Simulation summary

| Formula | Symmetry | Functional | Result |
|---|---|---|---|
| ordered Rb0.25K0.75F | Cmmm | r2SCAN+SOC | valence spin splitting 0.00 meV; valence spin splitting coefficient α 0.00 eV Å; conduction spin splitting 0.00 meV; conduction spin splitting coefficient α 0.00 eV Å |
| Sc3AuSi3 | C2/m | DFT-r2SCAN | nearest neighbours (Si–Si) 2.34 Å; nearest neighbours (Au–Si) 2.46 Å; nearest neighbours (Sc–Si) 2.76 Å |
| TiIn | Pmma | DFT-r2SCAN | electrons per atom (filled shells, Ti 3d) 2.9; band centre from the Fermi level (filled shells, Ti 3d) -1.55 eV; electrons per atom (filled shells, In 5s) 1.1; band centre from the Fermi level (filled shells, In 5s) -6.51 eV; electrons per atom (filled shells, In 5p) 2.4; band centre from the Fermi level (filled shells, In 5p) -3.36 eV |
| NbVAl2 | P4/mmm | DFT-r2SCAN | resistivity times mean free path along worst axis 32.6 ×10⁻¹⁶ Ω m² |